DFT results

PtCd2Zn in P4/mmm, No. 123, under uniaxial strain of -2% in the [001] direction
functional: SevenNet-l3i5 (machine-learned potential)
atomic volume: 18.3 Å3/atom